TiN (titanium mononitride) (Fm-3m), under uniaxial strain perpendicular to (111), in-plane lattice parameters fixed / DFT (r2SCAN) / d(Ti–N) of the most stretched bond at tensile strain ε = 0% 2.116 angstrom / d(Ti–N) of the most stretched bond at tensile strain ε = 1.2% 2.124 angstrom / d(Ti–N) of the most stretched bond at tensile strain ε = 3% 2.137 angstrom / d(Ti–N) of the most stretched bond at tensile strain ε = 6% 2.159 angstrom / d(Ti–N) of the most stretched bond at tensile strain ε = 9% 2.181 angstrom / d(Ti–N) of the most stretched bond at tensile strain ε = 12% 2.204 angstrom